DFT results

## C2NbSi (P3m1, no. 156), Vac_Nb^0 (site 1 of 3), 48-atom supercell, referenced to the pure elements
PET-MAD-S 1.6 (machine-learned potential) results
defect formation enthalpy ΔHf: 4.63 eV

## ordered Mg0.5Zn0.5O (R-3m, no. 166), Vac_Zn^0, 28-atom supercell, referenced to the pure elements
LDA results
remark: doubtful
defect formation enthalpy ΔHf: 5.09 eV

## InLiO (P4/mmm), neutral In vacancy, 24-atom cell, from the pure elements
PBEsol results
defect formation enthalpy ΔHf: 1.18 eV

## GePdPt5Si5 (P4mm, no. 99), Vac_Si^0 (site 3 of 5), 48-atom supercell, referenced to the pure elements
PET-MAD-S 1.6 (machine-learned potential) results
defect formation enthalpy ΔHf: 0.43 eV